the gas-phase ion-pair formation e⁻ + SnCl3(NMe2) → SnCl3⁻ + NMe2⁺ (rearranged) + e⁻ | CCSD(T)//ωB97X-D3(BJ) (remark: not checked against measurements) | thermochemical threshold at 0 K 4.25 eV
gas-phase dissociative electron attachment e⁻ + CoCp(CO)(thf) → Co(CO)(thf)⁻ (as loosely held pieces) + Cp, thf: tetrahydrofuran | ωB97M-V//ωB97X-D3(BJ) (remark: not checked against measurements; a ground state's spin is unsure; spin-contaminated) | thermochemical threshold at 0 K 3.43 eV
gas-phase dissociative electron attachment e⁻ + Y(NH2)(NMe2)2 → Y(NMe2)2 + NH2⁻ | r2SCAN-D4//ωB97X-D3(BJ) (remark: not checked against measurements) | thermochemical threshold at 0 K 3.40 eV
gas-phase dissociative electron attachment e⁻ + GaCl2(hfac) → GaCl(hfac)⁻ + Cl, hfac: hexafluoroacetylacetonato | r2SCAN-D4//ωB97X-D3(BJ) (remark: not checked against measurements) | thermochemical threshold at 0 K 1.33 eV
gas-phase dissociative electron attachment e⁻ + BMe2(NC4H8) → BMe2⁻ + NC4H8, ligand: pyrrolidino | PBE0-D3(BJ)//ωB97X-D3(BJ) (remark: not checked against measurements) | thermochemical threshold at 0 K 5.22 eV
gas-phase dissociative electron attachment e⁻ + LaCl2(NHtBu) → LaCl2 + NHtBu⁻ | ωB97M-V//ωB97X-D3(BJ) (remark: not checked against measurements) | thermochemical threshold at 0 K 3.36 eV
gas-phase dissociative ionization e⁻ + HfCl2(NMe2) → HfCl2 + NMe2⁺ (rearranged) + 2 e⁻ | ωB97M-V//ωB97X-D3(BJ) (remark: not checked against measurements) | thermochemical threshold at 0 K 9.69 eV
the gas-phase ion-pair formation e⁻ + MnCp(CO)(SMe2) → Mn(CO)(SMe2)⁺ + Cp⁻ + e⁻ | B2GP-PLYP-D3(BJ)//ωB97X-D3(BJ) (remark: not checked against measurements; spin-contaminated) | thermochemical threshold at 0 K 7.08 eV
gas-phase dissociative ionization e⁻ + Ni(CO)2(NCMe) → Ni(CO)2⁺ + MeCN + 2 e⁻, NCMe: acetonitrile | CCSD(T)//ωB97X-D3(BJ) (remark: not checked against measurements; a large triples correction) | thermochemical threshold at 0 K 8.98 eV
dissociative ionization of gaseous AsH₂(NiPr₂) into AsH(NiPr₂) + H⁺ + 2 e⁻ by electron impact | PBE0-D3(BJ)//ωB97X-D3(BJ) (remark: not checked against measurements) | thermochemical threshold at 0 K 16.28 eV
gas-phase dissociative ionization e⁻ + InCpMe2 → InCpMe⁺ + CH3 + 2 e⁻ | CCSD(T)//ωB97X-D3(BJ) (remark: not checked against measurements) | thermochemical threshold at 0 K 8.34 eV
the gas-phase dissociative electron attachment e⁻ + ZrCl3(hfac) → ZrCl3⁻ + hfac, hfac: hexafluoroacetylacetonato | PBE0-D3(BJ)//ωB97X-D3(BJ) (remark: not checked against measurements; a ground state's spin is unsure) | thermochemical threshold at 0 K 3.72 eV